[DFT (r2SCAN)] ThCo2 in P4332: net spin moment = 0.65 μB/atom
[DFT-PBEsol] CoZr3 in #63: net spin moment = 0.00 μB/atom
[DFT (r2SCAN)] Co2HfSi in #225: net spin moment = 0.50 μB/atom
[DFT (r2SCAN)] IrO3Ru in #6: net spin moment = 0.00 μB/atom